Computed values

1. monoclinic HfO2 (space group P2_1/c, #14), pair made of La incorporated on the Hf sublattice and W incorporated on the Hf sublattice, charge -2, spin 3/2, about C1 symmetry, nucleus: Hf with 7 O at 2.03 to 2.27 Å, 3.35 Å from the atom with the most spin: PBEsol on HSE06 geometries (remark: hardly checked against measurements for such a metal; the isotropic part lacks core polarization) A_iso(¹⁷⁷Hf) 6.86 MHz, ¹⁷⁷Hf anisotropic hyperfine parameter b (A∥ = a + 2b) -0.28 MHz